Calculated properties

Within DFT (r2SCAN), Ca4Cu3Pd (Pmm2) is found to have a mean Bader atomic volume of calcium of 15.9 Å^3, a mean Bader atomic volume of palladium of 34.5 Å^3 and a mean Bader atomic volume of copper of 30.2 Å^3.
Ni17Pu2 (P6_3/mmc) was studied in DFT (r2SCAN), where its mean Bader atomic volume of plutonium equals 18.4 Å^3 and its mean Bader atomic volume of nickel equals 11.6 Å^3.